Calculated properties

| compound | case | theory | remark | result |
|---|---|---|---|---|
| amorphous InGaZnO4 quenched at 270 K/ps | In atom (bonded to 6 O at 2.05 to 2.28 Å), quenched sample no. 4, free of defects | HSE06 on r2SCAN geometries | such values missed their lab check, which had only other elements; a learned potential made the glass | nuclear quadrupole interaction constant C_Q(¹¹⁵In) -259 MHz |
| gaseous Ta(O)Me3⁺ | doublet, cation of: trimethyloxotantalum | ωB97X-D3(BJ) | - | zero-point energy 2.856 eV |